Calculated properties

Task: estimate the hybrid DFT (HSE06) result for Hf on Al's site next to a vacancy of N in wurtzite AlN in P63mc (charge 0, spin 1, about Cs symmetry, nucleus: Al with 4 N at 1.87 to 1.90 Å, 5.31 Å from the atom with the most spin, mean of 2 alike) (remark: the isotropic part lacks core polarization).
Answer: isotropic ²⁷Al hyperfine coupling a 10.6 MHz and axial ²⁷Al hyperfine coupling b (A∥ = a + 2b) 0.89 MHz